Computed values

| formula | symmetry | case | method | result | lab value |
|---|---|---|---|---|---|
| Cd₅HgSe₅Te | Cm | - | DFT (PBEsol) | cell length a 16.10 Å; b lattice parameter 4.360 Å; cell parameter along the c axis 10.37 Å | - |
| scandium(III) sulfide | R3̄c | (101̄0) face, film thickness 7.4 Å | HISS | computed lowest direct bandgap 3.156 eV | bulk Sc2S3 (Fddd): band gap = 2.8 eV |